Q: What does RPBE ΔSCF on r2SCAN+rVV10 geometries give for a surface Cu atom (bonded to 9 Cu, and to N of the adsorbate; 0.1 Å above the adsorbate-free surface's top heavy atom; one of 2 alike) beside intact adsorbed benzotriazole on bare Cu(111) (coverage 1.14 per nm²) (remark: its lab check passed, but had no case like this)?
A: The binding energy of the Cu 2p3/2 photoemission line (zero at the Fermi level, calibrated using one measured line) is 932.65 eV and the Cu 2p3/2 CLS relative to the substrate component is -0.16 eV.